{"formula": "Cs4HFI2", "sg": "Cmmm", "xc": "PET-MAD-S 1.6+D3(BJ) (machine-learned potential)", "GH [GPa]": 6.57, "modulus of elasticity (Hill average) [GPa]": 16.66, "frequency of the highest optical mode at Γ in the computed cell [1/cm]": 646.4}
{"formula": "In₂TeS", "case": "2D slab", "xc": "PBE0@PBE", "remark": "doubtful", "conduction band minimum below the vacuum level [eV]": 3.63}